Calculated properties

Al3 Os2 (space group I4/mmm), unsupported Ø 0.77 nm nanowire with [110] axial orientation, made, 15 atoms per repeat, as Al9Os6, 300 K, current along the wire / PBEsol on rescaled r2SCAN geometries (remark: not checked against measurements) / conductance in the ballistic limit (Fermi energy shifted by -0.2 eV) 5.56 G₀ / conductance in the ballistic limit (Fermi energy shifted by -0.1 eV) 6.04 G₀ / conductance in the ballistic limit (Fermi energy shifted by +0.1 eV) 4.39 G₀ / conductance in the ballistic limit (Fermi energy shifted by +0.2 eV) 2.81 G₀
Si2 Ta1 (space group P6$_{2}$22), unsupported Ø 0.83 nm nanowire with [2$\bar{1}$$\bar{1}$0] axial orientation, made, 18 atoms per repeat, as Ta6Si12, 300 K, current along the wire / PBEsol on rescaled r2SCAN geometries (remark: not checked against measurements; partly reconstructed from the ideal cut) / conductance in the ballistic limit (Fermi energy shifted by -0.2 eV) 3.74 G₀ / conductance in the ballistic limit (Fermi energy shifted by -0.1 eV) 4.54 G₀ / conductance in the ballistic limit (Fermi energy shifted by +0.1 eV) 2.29 G₀ / conductance in the ballistic limit (Fermi energy shifted by +0.2 eV) 3.02 G₀
Al3 Cu2 (space group P$\bar{3}$m1), unsupported Ø 1.09 nm nanowire with [0001] axial orientation, made, 32 atoms per repeat, as Al19Cu13, 300 K, current along the wire / RPBE on rescaled r2SCAN geometries (remark: not checked against measurements) / ballistic conductance 7.34 G₀ / Sharvin conductance per unit cross section G$_{Sh}$/A 0.588 ×10¹⁵ S/m² / ballistic conductance per area normalized to the bulk value 0.958 / conductivity relative to bulk at the same constant relaxation time 0.598
Pt2 Si1 (space group I4/mmm), unsupported Ø 0.65 nm nanowire with [110] axial orientation, made, 12 atoms per repeat, as Pt8Si4, 300 K, current along the wire / r²SCAN (remark: not checked against measurements; partly reconstructed from the ideal cut) / conductance in the ballistic limit (Fermi energy shifted by -0.2 eV) 2.06 G₀ / conductance in the ballistic limit (Fermi energy shifted by -0.1 eV) 2.49 G₀ / conductance in the ballistic limit (Fermi energy shifted by +0.1 eV) 2.02 G₀ / conductance in the ballistic limit (Fermi energy shifted by +0.2 eV) 2.87 G₀
Ta2N (space group P-3m1), free-standing 0.62 nm diameter [10-10] nanowire, 12 atoms per repeat, as Ta8N4, 300 K, current along the wire / r²SCAN (remark: not checked against measurements; magnetic here, unlike the bulk, perhaps spuriously; another spin state competes) / ballistic conductance 1.62 G₀ / Sharvin conductance per unit cross section G$_{Sh}$/A 0.417 ×10¹⁵ S/m² / ballistic conductance per area normalized to the bulk value 0.591 / conductivity relative to bulk at the same constant relaxation time 0.264 / ratio of majority-spin to total ballistic conductance 67 %
Al3 Hf1 (space group I4/mmm), unsupported Ø 0.48 nm nanowire with [110] axial orientation, made, D022 structure, 6 atoms per repeat, as Al4Hf2, 300 K, current along the wire / RPBE on rescaled r2SCAN geometries (remark: not checked against measurements; partly reconstructed from the ideal cut) / ballistic conductance 1.50 G₀ / Sharvin conductance per unit cross section G$_{Sh}$/A 0.615 ×10¹⁵ S/m² / ballistic conductance per area normalized to the bulk value 1.35 / conductivity relative to bulk at the same constant relaxation time 0.801 / ratio of majority-spin to total ballistic conductance 34 %
Al3 Ir1 (space group P6$_{3}$/mmc), unsupported Ø 0.6 nm nanowire with [2$\bar{1}$$\bar{1}$0] axial orientation, made, 8 atoms per repeat, as Al6Ir2, 300 K, current along the wire / r²SCAN (remark: not checked against measurements) / conductance in the ballistic limit (Fermi energy shifted by -0.2 eV) 2.95 G₀ / conductance in the ballistic limit (Fermi energy shifted by -0.1 eV) 2.99 G₀ / conductance in the ballistic limit (Fermi energy shifted by +0.1 eV) 3.00 G₀ / conductance in the ballistic limit (Fermi energy shifted by +0.2 eV) 3.01 G₀
Al1 Ti1 (space group P4/mmm), unsupported Ø 1.71 nm nanowire with [110] axial orientation, made, indices of the four-atom cell, 40 atoms per repeat, as Al20Ti20, 300 K, current along the wire / RPBE on rescaled r2SCAN geometries (remark: not checked against measurements) / conductance in the ballistic limit (Fermi energy shifted by -0.2 eV) 14.8 G₀ / conductance in the ballistic limit (Fermi energy shifted by -0.1 eV) 15.0 G₀ / conductance in the ballistic limit (Fermi energy shifted by +0.1 eV) 15.1 G₀ / conductance in the ballistic limit (Fermi energy shifted by +0.2 eV) 14.3 G₀
Os1 Si1 (space group Pm$\bar{3}$m), unsupported Ø 0.94 nm nanowire with [100] axial orientation, made, 16 atoms per repeat, as Os8Si8, 300 K, current along the wire / r²SCAN (remark: not checked against measurements; magnetic here, unlike the bulk, perhaps spuriously; functionals differ widely on its moments; its moments gain little, and may vanish with more k-points) / conductance in the ballistic limit (Fermi energy shifted by -0.2 eV) 8.47 G₀ / conductance in the ballistic limit (Fermi energy shifted by -0.1 eV) 7.81 G₀ / conductance in the ballistic limit (Fermi energy shifted by +0.1 eV) 9.07 G₀ / conductance in the ballistic limit (Fermi energy shifted by +0.2 eV) 8.97 G₀
Al3Zr (space group I4/mmm), free-standing 0.79 nm diameter [110] nanowire, D023 structure, 16 atoms per repeat, as Al12Zr4, 300 K, current along the wire / r²SCAN (remark: not checked against measurements; magnetic here, unlike the bulk, perhaps spuriously; another spin state competes) / ballistic conductance 2.49 G₀ / Sharvin conductance per unit cross section G$_{Sh}$/A 0.397 ×10¹⁵ S/m² / ballistic conductance per area normalized to the bulk value 0.923 / conductivity relative to bulk at the same constant relaxation time 0.423 / ratio of majority-spin to total ballistic conductance 57 %
Al2 Au1 (space group Fm$\bar{3}$m), unsupported Ø 1.07 nm nanowire with [110] axial orientation, made, 21 atoms per repeat, as Al14Au7, 300 K, current along the wire / RPBE on rescaled r2SCAN geometries (remark: not checked against measurements; partly reconstructed from the ideal cut) / ballistic conductance 6.61 G₀ / Sharvin conductance per unit cross section G$_{Sh}$/A 0.557 ×10¹⁵ S/m² / ballistic conductance per area normalized to the bulk value 0.798 / conductivity relative to bulk at the same constant relaxation time 0.547
Co (space group Fm$\bar{3}$m), unsupported Ø 1.27 nm nanowire with [110] axial orientation, made, 30 atoms per repeat, 300 K, current along the wire / r2SCAN on rescaled PBEsol geometries (remark: not checked against measurements) / ballistic conductance 20.3 G₀ / Sharvin conductance per unit cross section G$_{Sh}$/A 1.20 ×10¹⁵ S/m² / ballistic conductance per area normalized to the bulk value 0.927 / conductivity relative to bulk at the same constant relaxation time 0.869 / ratio of majority-spin to total ballistic conductance 51 %
Al3 Ru2 (space group I4/mmm), unsupported Ø 0.44 nm nanowire with [110] axial orientation, made, 5 atoms per repeat, as Al3Ru2, 300 K, current along the wire / RPBE on rescaled r2SCAN geometries (remark: not checked against measurements; functionals differ widely on its moments; its moments gain little, and may vanish with more k-points) / conductance in the ballistic limit (Fermi energy shifted by -0.2 eV) 2.38 G₀ / conductance in the ballistic limit (Fermi energy shifted by -0.1 eV) 1.43 G₀ / conductance in the ballistic limit (Fermi energy shifted by +0.1 eV) 1.50 G₀ / conductance in the ballistic limit (Fermi energy shifted by +0.2 eV) 1.44 G₀
Al1 Sc1 (space group Pm$\bar{3}$m), unsupported Ø 1.26 nm nanowire with [111] axial orientation, made, 38 atoms per repeat, as Al19Sc19, 300 K, current along the wire / RPBE on rescaled r2SCAN geometries (remark: not checked against measurements; partly reconstructed from the ideal cut; functionals differ widely on its moments) / ballistic conductance 4.63 G₀ / Sharvin conductance per unit cross section G$_{Sh}$/A 0.281 ×10¹⁵ S/m² / ballistic conductance per area normalized to the bulk value 0.737 / conductivity relative to bulk at the same constant relaxation time 0.259 / ratio of majority-spin to total ballistic conductance 62 %
Al3 Pt2 (space group P$\bar{3}$m1), unsupported Ø 0.44 nm nanowire with [10$\bar{1}$0] axial orientation, made, 7 atoms per repeat, as Al4Pt3, 300 K, current along the wire / RPBE on rescaled r2SCAN geometries (remark: not checked against measurements; partly reconstructed from the ideal cut) / conductance in the ballistic limit (Fermi energy shifted by -0.2 eV) 0.985 G₀ / conductance in the ballistic limit (Fermi energy shifted by -0.1 eV) 0.615 G₀ / conductance in the ballistic limit (Fermi energy shifted by +0.1 eV) 0.356 G₀ / conductance in the ballistic limit (Fermi energy shifted by +0.2 eV) 0.975 G₀
Al3 Ti1 (space group I4/mmm), unsupported Ø 1.29 nm nanowire with [100] axial orientation, made, D022 structure, 32 atoms per repeat, as Al24Ti8, 300 K, current along the wire / r²SCAN (remark: not checked against measurements; magnetic here, unlike the bulk, perhaps spuriously) / conductance in the ballistic limit (Fermi energy shifted by -0.2 eV) 7.65 G₀ / conductance in the ballistic limit (Fermi energy shifted by -0.1 eV) 5.31 G₀ / conductance in the ballistic limit (Fermi energy shifted by +0.1 eV) 4.92 G₀ / conductance in the ballistic limit (Fermi energy shifted by +0.2 eV) 4.12 G₀